Calculated properties

Q: What does DFT-r2SCAN give for Sc2GaF9 (P-3m1)?
A: The mean electron effective mass is 6.50 electron masses.

Q: What does r2SCAN+rVV10 give for AgPdTe3 (P-1)?
A: The states at the Fermi level per eV per atom of its element (Ag 4d) is 0.072, the states at the Fermi level per eV per atom of its element (Pd 4d) is 0.22, the states at the Fermi level per eV per atom of its element (Te 5s) is 0.024 and the states at the Fermi level per eV per atom of its element (Te 5p) is 0.47.

Q: What does DFT-r2SCAN give for YMg2P2 (P-3m1)?
A: The mean Bader basin volume (Y) is 16.4 Å³, the mean Bader basin volume (Mg) is 6.2 Å³ and the mean Bader basin volume (P) is 36.8 Å³.

Task: estimate the DFT-r2SCAN result for ZrNi2In5 (I4/mmm).
Answer: unscreened plasma energy of free electrons 4.08 eV, least unscreened plasma energy over polarisations 3.14 eV, lowest plasmon 12.96 eV, sunlight absorbed by an opaque piece 43 %, daylight through a 10 nm film 19 % and width of hyperbolic range 0.00 eV

Q: What does DFT-r2SCAN give for hexagonal Li3P (P63/mmc)?
A: The mean electron effective mass is 0.32 electron masses.

Task: estimate the DFT-r2SCAN result for Li3Zn2SbO6 (C2/m).
Answer: elastic constant (C11) 262 GPa, elastic constant (C12) 95.8 GPa, elastic constant (C13) 40.9 GPa, elastic constant (C22) 274 GPa, elastic constant (C23) 36.6 GPa and elastic constant (C33) 188 GPa

Task: estimate the DFT-r2SCAN result for SrAg4Al6 (P-6m2).
Answer: interband ε2 (0.5 eV) 124, interband ε2 (0.75 eV) 66, interband ε2 (1 eV) 54, interband ε2 (1.25 eV) 37, interband ε2 (1.5 eV) 34 and interband ε2 (2 eV) 22

Task: estimate the DFT-r2SCAN result for Tl2BaO4 (Fd-3m).
Answer: energy above hull 56 meV/atom, cohesive energy 3.90 eV/atom, density 8.22 g/cm³ and formation energy with spin-orbit coupling -1.360 eV/atom

Q: What does r2SCAN+rVV10 give for Ag(PF6)2 (P-1)?
A: The hole mass (at 10° from the normal to the bc plane) is 5.8 m_e and the hole mass (at 13° from the normal to the ac plane) is 30 m_e.

Q: What does r2SCAN+U shifted to the HSE06 gap give for MnPtHfO6 (P4_2nm)?
A: The refractive index at 589 nm (across c) is 2.68 and the refractive index at 589 nm (along c) is 2.82.

Q: What does DFT-r2SCAN give for Tm4RhIn (F-43m)?
A: The formation energy is -0.67 eV per atom.

Experiment gives SiC (P63mc) a band gap of 2.86 eV (8H, indirect, exciton gap).
Q: What does DFT-HSE06 give for 8H-SiC (P6_3mc)?
A: The calculated band gap is 2.65 eV.

Q: What does r2SCAN+rVV10 give for NbPtTe5 (Cmcm)?
A: The field gradient Vzz (Nb) is -4.76 ×10²¹ V/m², the field gradient's asymmetry (Nb) is 0.23, the quadrupole coupling size (Nb) is 36.8 MHz and the highest NQR line (Nb) is 6.11 MHz.

Task: estimate the r2SCAN + spin-orbit coupling result for Li2ZnHfO4 (I-4m2).
Answer: valence spin splitting 5 meV and conduction spin splitting 0.00 meV

Q: What does DFT-r2SCAN give for Sc2HfFe (Pnma)?
A: The largest spin moment within a sphere is 1.59 μB and the best other order less best altermagnet is -24 meV per magnetic atom.

Task: estimate the DFT-HSE06 result for Rb2HgPdBr6 (I4/mmm).
Answer: calculated least direct gap 1.74 eV, calculated band gap with spin-orbit coupling 1.52 eV and calculated least direct gap with spin-orbit coupling 1.75 eV

Task: estimate the DFT-r2SCAN result for HfPd14Cu (P4/mmm).
Answer: reflectance (450 nm) 56 %, reflectance (550 nm) 63 %, reflectance (633 nm) 68 % and reflectance (650 nm) 69 %

Task: estimate the r2SCAN+rVV10 shifted to the HSE06 gap result for ScInSe3 (Cmc2_1).
Answer: refractive index at long wavelengths 2.87, electronic permittivity 8.25, refractive index at 589 nm 3.45, birefringence at long wavelengths 0.222, birefringence at 589 nm 0.589 and onset of direct absorption at 1 per μm 2.03 eV

Q: What does DFT-r2SCAN give for BaPd5Ga2 (Immm)?
A: The reflectance (450 nm) is 58 %, the reflectance (550 nm) is 55 %, the reflectance (633 nm) is 58 % and the reflectance (650 nm) is 58 %.

Task: estimate the r2SCAN+rVV10 result for Ba6IrPd (C2/m) (remark: metallic, and in good metals electrons carry most of the heat).
Answer: bulk over shear modulus 1.58, longitudinal sound speed 2.24 km/s, transverse sound speed 1.31 km/s, mean sound speed 1.45 km/s, Debye temperature 119 K and minimum lattice thermal conductivity 0.20 W/(m K)

Q: What does r2SCAN+rVV10 give for Sr2PbCdCl8 (P2/m)?
A: The energy above hull is 72 meV/atom, the cohesive energy is 3.69 eV/atom, the density is 3.62 g/cm³ and the formation energy with spin-orbit coupling is -2.090 eV/atom.

Q: What does DFT-r2SCAN give for NbNi (R-3m)?
A: The nearest neighbours (Ni–Ni) is 2.40 Å, the nearest neighbours (Nb–Ni) is 2.55 Å and the nearest neighbours (Nb–Nb) is 2.61 Å.

Task: estimate the DFT-r2SCAN result for V2Rh3Pt3 (P-6m2).
Answer: mean Bader charge (V) 1.36 e, mean Bader charge (Rh) -0.30 e and mean Bader charge (Pt) -0.61 e

Q: What does DFT-r2SCAN give for MoFeNiPt (I-4m2)?
A: The mean Bader basin volume (Mo) is 13.3 Å³, the mean Bader basin volume (Fe) is 10.6 Å³, the mean Bader basin volume (Ni) is 11.2 Å³ and the mean Bader basin volume (Pt) is 17.9 Å³.